Computed values

Task: estimate the mBJ result for monoclinic Mg2GeSiN4 in Pc, no. 7.
Answer: mean electron mass 0.35 electron masses